Simulation summary

crystal & case & theory & remark & core-level N 1s binding-energy shift (relative to N bonded to H and 2 C in gaseous imidazole) [eV] & initial-state part of the N 1s shift (relative to N bonded to H and 2 C in gaseous imidazole) [eV] & final-state (screening) part of the N 1s shift (relative to N bonded to H and 2 C in gaseous imidazole) [eV] \\
\hline
silanol-terminated SiO2 (α-cristobalite, (101) face) with 4.9 single ≡Si–OH sites per nm² & N atom (in a molecule with no bond to the surface; bonded to H and 2 C; donating an H bond to O) of intact adsorbed imidazole, adsorbate coverage of 0.61 per nm² & r²SCAN ΔSCF on r²SCAN+rVV10 geometries & not checked against measurements & -0.48 & 0.34 & -0.82 \\